Simulation summary

DFT (PBEsol) gives tetragonal Cd₂GeP₄Sn in I4̄ a Debye temperature from elastic wave velocities of 306.1 K. N12 gives YCuOSe in P4/nmm a Debye temperature from elastic wave velocities of 342.2 K. DFT (PBEsol) gives tetragonal OPoSr₂ in P4/nmm a Debye temperature from elastic wave velocities of 205.1 K. DFT (PBEsol) gives Be3MgS3Se in P3m1 a Debye temperature from elastic wave velocities of 474.5 K. DFT (PBEsol) predicts that TiWRu2 in Cmcm has a Debye temperature from elastic wave velocities of 372.1 K. DFT (PBEsol) predicts that tetragonal Ba₂H₂Se in I4/mmm has a Debye temperature from elastic wave velocities of 222.3 K. DFT (PBEsol) gives rhombohedral Al₅As₂P₂Sb in R3m a Debye temperature from elastic wave velocities of 394.6 K. DFT (PBEsol) gives tetragonal intermetallic IrRhCu₂ in P4mm a Debye temperature from elastic wave velocities of 393.4 K. N12 gives orthorhombic CsRbPdCl₄ (cesium rubidium palladium chloride) in Pmmm a Debye temperature from elastic wave velocities of 138.9 K. DFT (PBEsol) predicts that tetragonal MgAg₂SnS₄ (magnesium silver tin sulfide) in P4̄2m has a Debye temperature from elastic wave velocities of 222.7 K. DFT (PBEsol) gives orthorhombic In₂Ga₂AlAs₅ (indium gallium aluminum arsenide) in Imm2 a Debye temperature from elastic wave velocities of 294.1 K. DFT (PBEsol) predicts that BaCaO2 in P63/mmc has a Debye temperature from elastic wave velocities of 396.9 K.